Calculated properties

Compound & Symmetry & System & Theory & Remark & Result \\
\hline
Al$_2$As$_3$In & Cc & vacancy on the In sublattice & r2SCAN+rVV10 with HSE06 band edges & further charges may be stable & 300 K emission peak width (FWHM) for capture of a VBM hole by the 0 charge state 0.30 eV \\
Ba2B2O5 & P21/c & (001) surface, ending in O over Ba, from the bulk band edges & HSE06 & - & IP 5.51 eV \\
cubic perovskite AgF$_3$Zn & - & (210)-oriented surface, terminated by ZnF$_2$ over AgF, from the bulk band edges & HSE06 & - & IP 8.12 eV \\
F$_2$O$_6$P$_2$Pt & P$\bar{3}$ & (01$\bar{1}$3)-oriented surface, terminated by F over a half-occupied layer of O, P, O, O, F, Pt and O, from the bulk band edges & r2SCAN+rVV10 & - & CBM depth below vacuum 5.01 eV \\
Ru$_3$Sn$_7$ & Im$\bar{3}$m & (100)-oriented surface, terminated by RuSn$_4$ over Ru$_4$Sn$_4$ & r2SCAN & - & electron work function 4.32 eV \\
Cu$_4$Ge$_4$Y$_3$ & Immm & dilute-limit Sb incorporation & r2SCAN & it replaces Ge; with a chemical potential of -0.69 eV for the replaced atom & E$_{sol}$ relative to the pure solute element -0.78 eV \\
O$_6$Sc$_3$Y & P2$_1$/m & N dopant on an O site, site 2e at 0.92 0.25 0.59 & r2SCAN with HSE06 band edges & - & acceptor ionization energy (0/−) 1.86 eV; charge-state transition level (0/−) under the CBM 2.40 eV \\
Ag$_2$GeMgS$_4$ & I$\bar{4}$ & vacancy on the S sublattice, in the growth that favours it most & r2SCAN with HSE06 band edges & further charges may be stable & defect formation energy ΔH$_D$,q (q = +2, E$_F$ = E$_V$) 0.37 eV; defect formation energy ΔH$_D$,q (q = +1, E$_F$ = E$_V$) 1.36 eV; defect formation energy ΔH$_D$,q (q = 0, E$_F$ = E$_V$) 1.83 eV \\